First-principles data

Within r2SCAN+rVV10, W(CO)6 adsorbed on bare InP(110) (coverage 0.68 per nm², intact) is found to have a closest bonding distance of adsorbate O to surface In of 2.72 Å and a maximum change in W–C bond length upon adsorption of -0.020 Å.
Within r2SCAN+rVV10, NO adsorption on clean Ia-3 In2O3(111) (coverage 0.56 per nm², intact) (remark: a self-trapped state could be lower; the gap nearly closes, so it's sensitive to the cell and method) is found to have a closest bonding distance of adsorbate O to surface In of 2.33 Å, a closest bonding distance of adsorbate N to surface O of 1.29 Å and a maximum change in N–O bond length upon adsorption of 0.087 Å.